Compound & Symmetry & Case & Theory & E$_f$ [eV] \\
\hline
Ti$_3$CN$_2$ & P$\bar{3}$m1 & neutral missing carbon atom (V$_{\mathrm{C}}$), 24-atom cell, chemical potentials of the pure elements & PET-OMAD-S (machine-learned potential) & 1.20 \\
C15 CaAl2 & Fd-3m & neutral C interstitial, 24-atom cell, Al-rich & r2SCAN meta-GGA & 1.45 \\